{"compound": "TiPdNi₄", "space_group": "F4̄3m", "system": "v_Pd⁰, relative to the pure elements, supercell of 24 atoms", "method": "MACE-MPA-0 (machine-learned potential)", "ΔE_f [eV]": 2.3}
{"compound": "ZrTi₃C₃N", "space_group": "R3m", "system": "v_Zr⁰, relative to the pure elements, supercell of 32 atoms", "method": "revTPSS", "remark": "doubtful: it includes the strain energy of another functional's geometry", "ΔE_f [eV]": 6.8}